DFT results

Ti3ScN5 (Cm) was studied in derived from our DFT code (r2SCAN) and from the RPA on formation and cohesion (on PBEsol's orbitals), where its RPA correction to the DFT formation energy equals 0.24 eV per atom. Within derived from VASP (r2SCAN) and from the RPA on formation and cohesion (on r2SCAN's orbitals), WC-type NbN (P-6m2) is found to have a RPA correction to the DFT formation energy of 0.11 eV per atom. Within derived from our DFT code (r2SCAN) and from the RPA on formation and cohesion (on PBEsol's orbitals), La2RhSn4 (Amm2) is found to have a RPA correction to the DFT formation energy of 0.00 eV per atom.